Computed values

* SiH2Cl2 adsorbed on bare 4H-SiC(11-20), coverage 0.93 per nm², intact: r²SCAN+rVV10 (remark: at best metastable, as a reacted form is lower in r2SCAN+rVV10) distortion energy of the surface on adsorption 0.04 eV, molecular deformation energy on adsorption 0.05 eV, interaction energy (E_int) of the distorted fragments, adsorbate and surface -0.84 eV, change in nonlocal dispersion energy on adsorption -0.32 eV, zero-point energy change upon adsorption (ΔZPE) 0.01 eV, largest harmonic wavenumber of the adsorbed species 2308 1/cm
* molybdenum monocarbide (P-6m2), vacancy-mediated Fe diffusion, substitutional on the Mo site, paired with V_Mo: PBEsol on r²SCAN geometries (remark: not checked against measurements) E_b(solute–vacancy), with E_b > 0 for attraction 0.13 eV
* clean (10-10)-oriented GaN surface, surface Ga atom (bonded to 3 N, and to N of the adsorbate; level with the adsorbate-free surface's top heavy atom; Ga-N 1.87 to 1.96 Å, Ga-adsorbate N 2.01 Å) beside intact adsorbed Ti(NMe2)4, at a coverage of 1.01/nm²: PBEsol ΔSCF on r²SCAN+rVV10 geometries (remark: its lab check passed, but had no case like this; partly dissociated, with a bond stretched by over 18%; its calibration, in a metal, may not carry over) BE(Ga 2p3/2) relative to E_vac of the surface prior to adsorption (single-line experimental calibration) 1121.41 eV
* clean (10-10) surface of β-Si3N4, C atom (bonded to 3 H and C) of intact adsorbed EtSH, at a coverage of 0.76/nm²: PBEsol ΔSCF on r²SCAN+rVV10 geometries (remark: its lab check passed, but had no case like this) BE(C 1s) relative to E_vac of the surface prior to adsorption (single-line experimental calibration) 291.10 eV
* o-hafnium dioxide (Pca21), O vacancy neighboring a La dopant on a Hf site, charge 0, spin 1/2, on the O site with 3 Hf at a mean 2.10 Å, about C1 symmetry, nucleus: O with 3 Hf at 2.03 to 2.24 Å, 4.01 Å from the atom with the most spin: r²SCAN on HSE06 geometries (remark: the electron may be partly the host's own; in a test radical the isotropic part was over 25% off the all-electron value) ¹⁷O isotropic hyperfine coupling constant -8.62 MHz, axial component of the ¹⁷O hyperfine tensor, (A∥ − A_iso)/2 -2.23 MHz
* GaAlAs2 (space group P-4m2) in which Si replaces 1.56% of the As atoms (3.4×10²⁰ cm⁻³), chemically ordered alloy, periodic neutral impurities, r2SCAN lattice of the undoped host, spin-orbit coupling neglected: TASK on r²SCAN geometries (remark: the same calculation in HSE06 missed its lab check) plasma effective mass of holes (undoped host, rigid bands, same carrier density) 0.464 m_0, ħω_p (unscreened, undoped host in the RBA, equal hole density) 1.01 eV
* zirconium mononitride (Fm-3m), cleavage fracture on (111) planes, cleavage between adjacent N and Zr planes spaced 1.32 Å apart: r²SCAN (remark: r2SCAN probably overstates the clean faces' magnetism) traction at a rigid opening displacement of 1.05 Å 50.6 GPa, traction at a rigid opening displacement of 1.4 Å 40.0 GPa, traction at a rigid opening displacement of 1.9 Å 21.8 GPa, traction at a rigid opening displacement of 2.6 Å 8.12 GPa, traction at a rigid opening displacement of 3.6 Å 2.49 GPa
* O atom adsorbed on Ru(0001) at a CH2CHCH2 precoverage of 2.9 nm⁻², 1.02 nm² of surface per periodic cell: rev-vdW-DF2 adsorbate net charge from Bader charge analysis -0.89 e, adsorption-induced work function shift Δφ 0.16 eV, highest-frequency harmonic mode of the adsorbate 452 1/cm
* V_O near the HfO2/GaN(0001) interface, GaN(0001)/a-HfO2, Ga face, interface 1, 3.3 Å into a-HfO2, site coordinated by 4 Hf: r²SCAN (remark: one site in one model; shallow levels aren't counted; the defect moves or rebonds away from this site; a lower structure may be missing) equilibrium defect charge state across the full band gap of GaN 2 e
* Ga3AlP4 (P-43m), Ag dopant on an Al site, ordered alloy: DD-RSH-CAM zero-phonon line (ZPL) for electron capture at q = -1 1.39 eV, reorganisation energy λ for electron capture by a centre of charge -1 0.19 eV, average phonon energy for electron capture in charge state -1 30 meV, lower-bound estimate of the Huang–Rhys parameter S for electron trapping in charge state -1 6.5, classical barrier for electron capture by multiphonon emission at a center of charge -1 1.88 eV, E_em (radiative e⁻ capture, initial charge -1) 1.20 eV
* [Ta(C9H6NO)(OH)4] species in an aqueous medium, distorted octahedral, singlet, ligand bound by 1 phenolic O and 1 ring N; ligand, in any protonation state: 8-hydroxyquinolinate: B3LYP-D4/C-PCM with no outer waters bond length r(O-H) at the H bearing the most positive charge 0.969 Å, zero-point vibrational energy 474.9 kJ mol⁻¹, tantalum coordination number (CN) 6
* α-aluminium oxide, Ca dopant on an Al site neighboring a Ca dopant on an Al site, ground-state structure at each charge state q: DD-r²SCAN (remark: the supercell may bias an open shell's anisotropy; not checked against measurements) slope of defect formation energy vs. (001) biaxial tensile strain, charge state -1, Fermi level at VBM -885 meV/%, rate of change of the formation energy with uniaxial-stress tensile strain along [100], q = -1, Fermi energy at the valence band edge, lowest value over orientations -366 meV/%, upper limit over orientations of the formation energy vs. tensile strain slope, uniaxial stress along [100], charge -1, Fermi energy at the valence band edge -274 meV/%
* Al4Sb3As (P-43m), interstitial K atom, ordered alloy, chemical potentials referenced to the elemental phases: r²SCAN+rVV10 with HSE06 band edges (remark: a lower state may be missing; not checked against measurements) formation energy with the Fermi level at midgap 1.10 eV, most stable charge state with the Fermi level at midgap 1 e
* dititanium nitride (P42/mnm), La dopant on a Ti site: RPBE on r²SCAN geometries (remark: not checked against measurements) solution energy of La relative to bulk La and bulk Ti 4.01 eV
* the reaction HCl* → Cl* + H* on Si-terminated MnP-type RhSi(011) (axes b < a < c) precovered with 15.2 F per nm², 1.58 nm² cell: RPBE//rev-vdW-DF2 (remark: the surface itself rearranges; the layer rearranges into a lower form than its reference; an adsorbed state may be short-lived; the layer has a lower arrangement that the search missed; may include a further rebuilding of the surface; the layer is metastable; only an estimate, as no saddle converged; a reactant or product has no intact minimum) activation energy of the reverse reaction from the separately adsorbed products 0.89 eV
* hafnium zirconate (Pc), Ta dopant on a Hf site neighboring a La dopant on a Zr site, polar orthorhombic phase, Hf and Zr in alternate (001) planes, charge +1, spin 1/2, about C1 symmetry, nucleus: Zr with 7 O at 2.02 to 2.27 Å, 2.12 Å from the atom with the most spin: PBEsol on HSE06 geometries (remark: a lower, rearranged state exists; the isotropic part is numerically unsure by about 3 MHz; the isotropic part lacks core polarization) ⁹¹Zr isotropic hyperfine coupling constant 11.8 MHz